DFT results

Task: estimate the DFT-PBEsol result for MnSe2Zn [C2/m, #12] (+2% equibiaxial strain in (001)).
Answer: unit cell dimension a 6.690 Å, b lattice parameter 3.838 Å, unit cell dimension c 5.919 Å, crystallographic density Dx 6.081 g/cm³, mean distance to the closest neighbouring atom 2.666 Å and shortest Zn–neighbor distance in the first coordination shell 2.665 Å
As measured, unstrained Zn0.5Mn0.5Se (alloy, wurtzite, P63mc) has a density of 4.7869 g/cm³ (X-ray density, X-ray diffraction).